Formula & Symmetry & System & Theory & Hydrolysis energy (forming H$_2$Se) [eV per H₂O] \\
\hline
tetragonal Al$_2$CuLiSe$_4$ & I$\bar{4}$, no. 82 & anion: Se & r2SCAN+rVV10 & -1.08 \\